Simulation summary

amorphous SiO2 with 4.1 OH per 100 Å² of surface, reaction O-H* + MoCl5 → O-MoCl4* + HCl at a full inhibitor layer of 2,2,6,6-tetramethyl-3,5-heptanedione (enol) (bound by Hthd + OH* → C11H19O2* + H2O; 1.4 per nm²), slab cell with a surface area of 1.45 nm²; r²SCAN+rVV10 (remark: not checked against measurements; one patch of a glass that a learned potential made; the reference layer relaxed to a lower form; the slab has a lower form); apparent activation energy relative to the separated reactants: 0.42 eV; Ea from the adsorbed state: 1.08 eV; inhibitor-induced shift in transition-state energy (inhibited minus uninhibited surface, each at its best site): 0.83 eV; energy change of reaction from isolated reactants to adsorbed products: 0.38 eV; ΔE, separated reactants → separated products: 0.49 eV
Si44N62H26 model of a-SiN:H with 20% hydrogen content, reaction Si-H + H2S → Si-SH + H2 of one molecule with one Si-H bond, a single 1.47 Å bond taken as typical, Si under attack has 1 Si–H and 3 Si–N bonds, leaving H is bonded to 1 Si; rev-vdW-DF2 on r²SCAN+rVV10 geometries (remark: barely checked against measurements; the glass is a bond-switching model; other bonds change too; probably about 0.2 eV too low, to judge by coupled cluster on molecules; leaves out any barrier to the bond's final parting); ΔE‡ (relative to the separated gas molecule and glass): 2.02 eV; Ea (from the molecule's lowest state next to the bond): 1.61 eV
pristine TiN(100), reaction MoCl5 → MoCl5* (between the inhibitors) at a full inhibitor layer of aniline (bound by aniline → C6H6N* + ½ H2; 4.5 per nm²), slab cell with a surface area of 1.78 nm²; r²SCAN+rVV10 (remark: not checked against measurements; the top may be a constrained point on the way into the layer); apparent activation energy relative to the separated reactants: -0.02 eV
clean Ru(0001), reaction HfCp(NMe2)3 → Hf(C5H5)(NMe2)2* + NMe2* (HfCp(NMe2)3 = (cyclopentadienyl)tris(dimethylamido)hafnium) at a full inhibitor layer of butanoic acid (bound by nPrCOOH → C4H7O2* + ½ H2; 6.3 per nm²), less one molecule per cell,, slab cell with a surface area of 1.57 nm²; optB88-vdW//r²SCAN+rVV10 (remark: not checked against measurements; from a constrained structure, not a true saddle); apparent activation energy relative to the separated reactants: 5.16 eV; Ea from the adsorbed state: 5.99 eV; inhibitor-induced shift in transition-state energy (inhibited minus uninhibited surface, each at its best site): 6.87 eV
amorphous Al2O3 with 7.2 OH per 100 Å² of surface, reaction AlMe3 → AlMe2* + Me* (AlMe3 = trimethylaluminium) at a full inhibitor layer of bis(dimethylamino)dimethylsilane (bound by SiMe2(NMe2)2 + H* → SiC4H12N* + C2H7N; 1.8 per nm²), less one molecule per cell,, slab cell with a surface area of 1.11 nm²; r²SCAN+rVV10 (remark: not checked against measurements; one patch of a glass that a learned potential made; the slab has a lower form); apparent activation energy relative to the separated reactants: -1.48 eV; Ea from the adsorbed state: 0.33 eV; inhibitor-induced shift in transition-state energy (inhibited minus uninhibited surface, each at its best site): -0.19 eV; energy change of reaction from isolated reactants to adsorbed products: -1.93 eV
amorphous SiCN:H with a hydrogen content of 39 at.% (simulation cell Si36N22C28H54), reaction Si-CH3 + H2S → Si-SH + CH4 of one molecule with one Si-CH3 bond, attack on Si bonded to 2 N and 2 C, cleaving one 1.87 Å bond to C that carries 3 H and 1 Si, at 109°, 110° and 114° to that bond, site chosen for low product energy; r²SCAN on r²SCAN+rVV10 geometries (remark: barely checked against measurements; the glass is a bond-switching model; other bonds change too; probably about 0.2 eV too low, to judge by coupled cluster on molecules); ΔE‡ (relative to the separated gas molecule and glass): 2.09 eV; Ea (from the molecule's lowest state next to the bond): 2.01 eV
disordered RuO2 adlayer on Ru(0001) with surface OH coverage of 3.8 per nm² (model of native RuOx on Ru), reaction O-[C3H9Si]* + Ru(EtCp)2 → O-Ru(EtCp)* + [C3H9Si]EtCp (Ru(EtCp)2 = bis(ethylcyclopentadienyl)ruthenium) at a full inhibitor layer of (dimethylamino)trimethylsilane (bound by SiMe3(NMe2) + H* → SiC3H9* + C2H7N; 2.5 per nm²), less one molecule per cell,, slab cell with a surface area of 1.57 nm²; r²SCAN+rVV10 (remark: not checked against measurements; a structure isn't fully relaxed; from a constrained structure, not a true saddle; one patch of a glass that a learned potential made; other bonds change too); apparent activation energy relative to the separated reactants: 2.85 eV; Ea from the adsorbed state: 3.76 eV
H-free amorphous silicon oxycarbide with 9 at.% C (Si42C10O64 model), reaction Si-O + NH3 → Si-NH2 + H-O of one molecule with one Si-O bond, single typical site: bond length 1.61 Å, Si under attack with 4 O neighbors, departing O with 2 Si neighbors and a bond angle of 122°; r²SCAN+rVV10 (remark: barely checked against measurements; the glass is a bond-switching model; probably about 0.2 eV too low, to judge by coupled cluster on molecules); ΔE‡ (relative to the separated gas molecule and glass): 1.51 eV; Ea (from the molecule's lowest state next to the bond): 1.93 eV
amorphous HfO2 with 6.7 OH per 100 Å² of surface, reaction O-H* + Ru(tmm)(CO)3 → O-Ru(CO)3(tmm·H)* (Ru(tmm)(CO)3 = tricarbonyl(trimethylenemethane)ruthenium) at a full inhibitor layer of trimethoxy(propyl)silane (bound by Si(nPr)(OMe)3 + H* → SiC5H13O2* + CH4O; 2.5 per nm²), less one molecule per cell,, slab cell with a surface area of 1.19 nm²; optB88-vdW//r²SCAN+rVV10 (remark: not checked against measurements; one patch of a glass that a learned potential made); apparent activation energy relative to the separated reactants: 0.54 eV; Ea from the adsorbed state: 1.44 eV; inhibitor-induced shift in transition-state energy (inhibited minus uninhibited surface, each at its best site): 0.28 eV
hydroxylated monoclinic ZrO2 (-111) surface with a bridging OH density of 4.5 nm⁻², reaction [C5H13O2Si]* + HfCl4 → Cl* + [C5H13O2Si]HfCl3* at a full inhibitor layer of trimethoxy(propyl)silane (bound by Si(nPr)(OMe)3 + H* → SiC5H13O2* + CH4O; 2.3 per nm²), slab cell with a surface area of 1.33 nm²; HSE06-D3(BJ)//r²SCAN+rVV10 (remark: not checked against measurements; from a constrained structure, not a true saddle; the constraint may raise the top); apparent activation energy relative to the separated reactants: 0.49 eV; Ea from the adsorbed state: 1.05 eV
phosphorus-doped oxide (PSG) with 1 P per 8 Si (Si32P4O74 cell), reaction Si-O + NH3 → Si-NH2 + H-O of one molecule with one Si-O bond, single site chosen for low TS energy, bond length: 1.65 Å, attacked Si coordination: 4 O, leaving O coordination: 1 P + 1 Si, bond angle at that O: 153°; rev-vdW-DF2 on r²SCAN+rVV10 geometries (remark: barely checked against measurements; the glass is a bond-switching model; probably about 0.2 eV too low, to judge by coupled cluster on molecules; the highest of 2 saddles); ΔE‡ (relative to the separated gas molecule and glass): 0.36 eV; Ea (from the molecule's lowest state next to the bond): 0.93 eV
clean W(110), reaction AlMe2(OiPr) → AlC4H10O* + CH3* (AlMe2(OiPr) = isopropoxodimethylaluminium) at a full inhibitor layer of butanethiol (bound by BuSH → C4H9* + S* + ½ H2; 2.7 per nm²), less one molecule per cell,, slab cell with a surface area of 1.48 nm²; r²SCAN+rVV10 (remark: not checked against measurements); apparent activation energy relative to the separated reactants: -2.14 eV; Ea from the adsorbed state: 0.28 eV; inhibitor-induced shift in transition-state energy (inhibited minus uninhibited surface, each at its best site): 0.85 eV; energy change of reaction from isolated reactants to adsorbed products: -2.42 eV